DFT results

formula; space group; method; energy of mixing from In3ScO6 and La3ScO6 in the R-3 structure [meV/atom]
rhombohedral La3In3Sc2O12; No. 146; HSE06 hybrid DFT; 49.10